Computed values

crystal; symmetry; system; functional; calculated forbidden gap width at the crystal surface [eV]
Na4UO5; I4/m; (110) surface, ending in Na over O; r2SCAN meta-GGA; 2.40
(101)-oriented VTe4 surface; No. 124; top layer Te, then Te and V; r2SCAN+rVV10; 0.14
(100)-oriented tetragonal lead titanium oxide surface; No. 99; top layer a half layer of PbO, then TiO2; r2SCAN meta-GGA; 2.15
(110)-oriented K2AuSb surface; No. 63; top layer a half layer of K, then Sb; r2SCAN+rVV10; 1.19
SiO2; C2221; (110) surface, ending in O over Si; r2SCAN meta-GGA; 2.36
(11-20)-oriented 2H-barium nickel trioxide surface; No. 194; top layer O, then BaNiO; r2SCAN+U; 1.29
(011)-oriented Hf2N2S surface; No. 71; top layer N, then Hf; r2SCAN meta-GGA; 2.48
(110)-oriented La3Ta2N5Se2 surface; No. 139; top layer a half layer of N, then La3Ta2NSe2; r2SCAN meta-GGA; 0.48